trigonal Te
functional: PBE+D3(BJ)
cell length a: 4.315 angstrom
lattice constant c: 5.972 angstrom
volumetric mass density: 6.600 g/cm³
average nearest-neighbor distance: 2.914 angstrom
d_min(Te–any atom): 2.914 angstrom
experiment: a = 4.457, c = 5.929 Å (hexagonal (A8), 293 K), density 6.24 g/cm³ (hexagonal-rhombohedral, metallic)

SmMnCu4Ga (space group Pnma, No. 62)
functional: GGA-PBE
cell length a: 8.222 angstrom
lattice parameter b: 5.101 angstrom
lattice constant c: 10.39 angstrom

Cs4PbCl6 (space group R-3c), -0.8% biaxial strain in the (11-20) plane
functional: GGA-PBE
cell length a: 13.41 angstrom
lattice constant c: 16.68 angstrom
volumetric mass density: 3.622 g/cm³
average nearest-neighbor distance: 3.152 angstrom
minimum first-shell distance around Pb: 2.919 angstrom
longest Pb bond length in the first coordination shell: 2.925 angstrom
experiment: unstrained Cs4PbCl6 (R-3c): a = 13.182, c = 16.641 Å

Ga2AlP3 (space group Cc, No. 9), +1.5% uniaxial strain along [001]
functional: GGA-PBEsol
cell length a: 6.681 angstrom
lattice parameter b: 11.51 angstrom
lattice constant c: 6.773 angstrom
volumetric mass density: 3.523 g/cm³
average nearest-neighbor distance: 2.360 angstrom
minimum first-shell distance around P: 2.358 angstrom